{"compound": "Sn3S2Se4", "space_group": "P3m1, no. 156", "system": "+1.5% strain along [1-100], no Poisson relaxation", "method": "r2SCAN+D3(BJ)", "average nearest-neighbor distance [Å]": 2.658, "shortest Sn–neighbor distance in the first coordination shell [Å]": 2.608, "longest Sn–neighbour distance in the first coordination sphere [Å]": 2.718}
{"compound": "ordered TiSi0.75Ge0.25", "space_group": "Pmmm, no. 47", "system": "(010) plane strained biaxially by +2%, remaining dimensions unchanged", "method": "PBEsol", "average nearest-neighbor distance [Å]": 2.668, "shortest Si–neighbor distance in the first coordination shell [Å]": 2.649, "longest Si–neighbour distance in the first coordination sphere [Å]": 2.890}
{"compound": "TaNbAsP", "space_group": "Imm2", "system": "+4.5% shear strain between [001] and [010]", "method": "PBEsol", "average nearest-neighbor distance [Å]": 2.532, "shortest Nb–neighbor distance in the first coordination shell [Å]": 2.514, "longest Nb–neighbour distance in the first coordination sphere [Å]": 2.597}
{"compound": "HfPtS2Se2", "system": "two-dimensional (2D) nanosheet, under an in-plane biaxial strain of +3.2%", "method": "r2SCAN", "average nearest-neighbor distance [Å]": 2.496, "thickness between the outermost atoms [Å]": 2.992, "shortest Pt–neighbor distance in the first coordination shell [Å]": 2.445, "longest Pt–neighbour distance in the first coordination sphere [Å]": 2.543}
{"compound": "PbSrTi2O6", "space_group": "P4mm, no. 99", "system": "+3% strain along [110], no Poisson relaxation", "method": "PBE", "average nearest-neighbor distance [Å]": 2.052, "shortest Ti–neighbor distance in the first coordination shell [Å]": 1.795, "longest Ti–neighbour distance in the first coordination sphere [Å]": 2.009}
{"compound": "Al2O3 (alumina)", "space_group": "R-3m, no. 166", "system": "at the lattice parameters of V2O3", "method": "PBE", "average nearest-neighbor distance [Å]": 1.749, "mean distance between the aluminum site and the 3 closest atoms [Å]": 1.749}
{"compound": "KLaPdO3", "space_group": "C2/m", "system": "+1.6% biaxial strain in the (010) plane, other dimensions held", "method": "PBE", "average nearest-neighbor distance [Å]": 2.243, "shortest Pd–neighbor distance in the first coordination shell [Å]": 2.022, "longest Pd–neighbour distance in the first coordination sphere [Å]": 2.109}
{"compound": "wurtzite-derived magnesium germanium nitride", "system": "+1.5% strain along [001], no Poisson relaxation", "method": "PBEsol", "average nearest-neighbor distance [Å]": 1.920, "shortest Ge–neighbor distance in the first coordination shell [Å]": 1.861, "longest Ge–neighbour distance in the first coordination sphere [Å]": 1.880}
{"compound": "ZnAl2O4 (zinc aluminate)", "system": "two-dimensional (2D) nanosheet", "method": "PBEsol", "average nearest-neighbor distance [Å]": 1.796, "thickness between the outermost atoms [Å]": 6.896, "a-axis length [Å]": 3.010, "mean distance between the O site and its first-shell neighbors [Å]": 1.803}
{"compound": "Ag2SnBr6", "space_group": "Fm-3m", "system": "on the lattice of K2SnBr6", "method": "r2SCAN", "average nearest-neighbor distance [Å]": 2.871, "mean distance between the silver site and the 12 closest atoms [Å]": 3.760}
{"compound": "PdFe", "space_group": "P4/mmm", "system": "on the lattice of NiFe", "method": "PBEsol", "average nearest-neighbor distance [Å]": 2.467, "mean distance between the palladium site and the 12 closest atoms [Å]": 2.478}
{"compound": "ordered Ge0.75Si0.25", "space_group": "R3m, no. 160", "system": "[0001]–[11-20] shear strain: +1.2%", "method": "PBEsol", "average nearest-neighbor distance [Å]": 2.417, "shortest Ge–neighbor distance in the first coordination shell [Å]": 2.405, "longest Ge–neighbour distance in the first coordination sphere [Å]": 2.463}
{"compound": "Fe2CoNi", "space_group": "P4/mmm, no. 123", "system": "(001) plane strained biaxially by +1%, remaining dimensions unchanged", "method": "PBE", "average nearest-neighbor distance [Å]": 2.482, "shortest Co–neighbor distance in the first coordination shell [Å]": 2.479, "longest Co–neighbour distance in the first coordination sphere [Å]": 2.920}
{"compound": "PbGe3", "space_group": "P-6m2", "system": "on the lattice of SnGe3", "method": "PBEsol", "average nearest-neighbor distance [Å]": 2.473, "mean distance between the lead site and the 4 closest atoms [Å]": 2.688}
{"compound": "NaBeSb", "space_group": "P63/mmc", "system": "-2.4% biaxial strain in the (0001) plane, other dimensions held", "method": "PBEsol", "average nearest-neighbor distance [Å]": 2.646, "shortest Na–neighbor distance in the first coordination shell [Å]": 3.271, "longest Na–neighbour distance in the first coordination sphere [Å]": 3.271}
{"compound": "Ba6GeSnO2", "space_group": "P4/mmm", "system": "on the lattice of Ba6PbSnO2", "method": "LDA", "average nearest-neighbor distance [Å]": 2.905, "mean distance between the germanium site and the 12 closest atoms [Å]": 3.780}
{"compound": "ZrS (zirconium monosulfide)", "space_group": "P4/nmm, no. 129", "system": "(100) plane strained biaxially by +2%, remaining dimensions unchanged", "method": "r2SCAN", "average nearest-neighbor distance [Å]": 2.644, "shortest Zr–neighbor distance in the first coordination shell [Å]": 2.644, "longest Zr–neighbour distance in the first coordination sphere [Å]": 2.980}
{"compound": "AlVC2", "space_group": "P3m1, no. 156", "system": "(0001) plane strained biaxially by +2%, remaining dimensions unchanged", "method": "PBEsol", "average nearest-neighbor distance [Å]": 2.000, "shortest V–neighbor distance in the first coordination shell [Å]": 1.981, "longest V–neighbour distance in the first coordination sphere [Å]": 2.039}
{"compound": "PdTaNbS6", "system": "two-dimensional (2D) nanosheet, under an in-plane biaxial strain of +1%", "method": "PBEsol", "average nearest-neighbor distance [Å]": 2.398, "thickness between the outermost atoms [Å]": 3.621, "shortest Pd–neighbor distance in the first coordination shell [Å]": 2.329, "longest Pd–neighbour distance in the first coordination sphere [Å]": 2.343}
{"compound": "InAl5P6", "space_group": "Cm, no. 8", "system": "-3% strain along [010], no Poisson relaxation", "method": "PBE", "average nearest-neighbor distance [Å]": 2.369, "shortest In–neighbor distance in the first coordination shell [Å]": 2.497, "longest In–neighbour distance in the first coordination sphere [Å]": 2.535}
{"compound": "GeSi2O6", "space_group": "C222, no. 21", "system": "at the lattice parameters of SnSi2O6", "method": "LDA", "average nearest-neighbor distance [Å]": 1.657, "mean distance between the germanium site and the 4 closest atoms [Å]": 1.762}
{"compound": "ordered W0.125Mo0.875", "space_group": "P2/m, no. 10", "system": "[001]–[010] shear strain: +3.6%", "method": "PBEsol", "average nearest-neighbor distance [Å]": 2.669, "shortest Mo–neighbor distance in the first coordination shell [Å]": 2.665, "longest Mo–neighbour distance in the first coordination sphere [Å]": 2.756}
{"compound": "In2PSb", "space_group": "R3m", "system": "+4.5% shear strain between [1-100] and [11-20]", "method": "PBEsol", "average nearest-neighbor distance [Å]": 2.632, "shortest P–neighbor distance in the first coordination shell [Å]": 2.538, "longest P–neighbour distance in the first coordination sphere [Å]": 2.658}
{"compound": "NaSbO2 (sodium antimonite)", "space_group": "P4mm, no. 99", "system": "+1% (110) biaxial strain", "method": "PBEsol", "average nearest-neighbor distance [Å]": 2.144, "shortest Sb–neighbor distance in the first coordination shell [Å]": 2.096, "longest Sb–neighbour distance in the first coordination sphere [Å]": 2.096, "ε⊥ (normal to the (110) plane) [%]": -0.211}